Computed values

crystal; space group; system; method; remark; result
indium aluminum nitride (In₂AlN₃); P3m1, trigonal; uniaxial [0001] strain of +1%; DFT-LDA; -; conduction-band effective mass 0.08 mₑ
palladium niobium sulfide (PdNb₂S₆); C2/m, monoclinic; under biaxial strain of -1.2% in the (010) plane; rVV10; -; "near-Fermi-level density of states (DOS, window half-width ≈ 0.2 eV) 0.164 states/eV per atom; ΔE vs. the undeformed cell 2.154 meV/atom; average in-plane normal stress (+ tensile, − compressive) -1.499 GPa"
Ga2PSb; P3m1; P3m1 order with 12% unlike pairs; SevenNet-0 (machine-learned potential); -; V/N 25.1 Å^3/atom
Rh2AgGe; Fm-3m; -; rSCAN; -; "near-Fermi-level density of states (DOS, window half-width ≈ 0.2 eV) 0.392 states/eV per atom; avg. Fermi velocity v_F 5.198 10⁵ m/s"
Hg5ZnS4TeSe; Pm; -; GGA-PBEsol; -; V/N 26.3 Å^3/atom
Lu2TaN3O; Immm; -; r²SCAN; -; direction-averaged hole mass m_h (harmonic mean) 0.277 mₑ
intermetallic Co₃Al₄; I4/mmm, tetragonal; -; HSE; -; enthalpy of formation -0.40 eV per atom
Pb7SSe4Te2; R-3m; -; GGA-PBEsol; -; enthalpy of formation -0.49 eV per atom
silver gold sulfide (AgAuS); Ima2, orthorhombic; -; r2SCAN+D3(BJ); -; "optical absorption threshold at 10 per micron 1.665 eV; power reflection coefficient at 589 nm 31.44 %; real refractive index (589 nm) 3.346; extinction coefficient at 589 nm 0.795; real refractive index (193 nm) 1.653; extinction coefficient at 193 nm 1.573"
intermetallic Nb₂TaAu₂; I4/mmm, tetragonal; -; PET-MAD-S 1.6 (machine-learned potential); -; "C44 71.47 GPa; Poisson's ratio (Voigt–Reuss–Hill average) 0.338; longitudinal sound velocity v_l (polycrystalline) 4.068 km/s; S-wave velocity of the polycrystalline material 2.012 km/s; Debye temperature from elastic constants 258.0 K"
Bi₂GeN; P6₃/mmc, hexagonal; in the unit cell of Sc₂GeN; OFR2; -; computed band gap E_g 0.00 eV
BaMn4InO7; F-43m; -; r²SCAN; -; computed band gap E_g 0.00 eV
La₆GeTe₃S₂; C2/m, monoclinic; uniaxial [010] strain of +2.4%; HSE; -; V/N 30.6 Å^3/atom
Sr3Cd2SnGe; C2/m; -; GAM; doubtful: it includes the strain energy of another functional's geometry; enthalpy of formation -0.08 eV per atom
intermetallic Ni₃Cu₇; C2/m, monoclinic; -; PET-OMat-S (machine-learned potential); -; lowest optical phonon frequency at Γ (imaginary shown as negative) 99.77 cm⁻¹
intermetallic GaAlBi₂; Fdd2, orthorhombic; -; HLE16; -; "power reflection coefficient at 589 nm 42.74 %; real refractive index (589 nm) 3.151; extinction coefficient at 589 nm 2.187; real refractive index (193 nm) 0.817; extinction coefficient at 193 nm 1.895"